Calculated properties

WC predicts that CoNi2In2 [No. 156] has a magnetic moment of 0.3 μ_B/atom.